First-principles data

RPBE gives Pt_1 on Ni(110) a distance to the closest Ni atom at the transition state for the easiest surface hop of 2.39 angstrom, a height above the topmost atom of the clean surface at the saddle point of the lowest-barrier hop of 1.27 angstrom, a Bader charge at the saddle point of the lowest-barrier hop of -0.49 e and an absolute value of the Hirshfeld-projected spin moment on the adatom, easiest-hop TS of 0.43 μ_B.
RPBE predicts that a single Co adatom on one layer of pseudomorphic Ni on Co(0001) (remark: the added element's arrangement is assumed) has a shortest interatomic distance to Ni at the equilibrium adsorption site (lowest in energy) of 2.31 angstrom, a perpendicular height over the clean surface's highest atom, in the most favorable site of 1.77 angstrom, a Bader charge at the preferred adsorption site of 0.16 e, an absolute Hirshfeld spin moment of the adatom at its most stable site of 2.21 μ_B and an energy in the hcp hollow less that in the fcc hollow of -0.052 eV.
DFT-PBEsol gives a single adsorbed nickel atom on a pseudomorphic nickel double layer supported on Cu(111) (remark: the added element's arrangement is assumed) a shortest interatomic distance to Ni at the equilibrium adsorption site (lowest in energy) of 2.25 angstrom, a perpendicular height over the clean surface's highest atom, in the most favorable site of 1.65 angstrom, a Bader charge at the preferred adsorption site of 0.07 e, an absolute Hirshfeld spin moment of the adatom at its most stable site of 0.89 μ_B and an energy in the hcp hollow less that in the fcc hollow of -0.012 eV.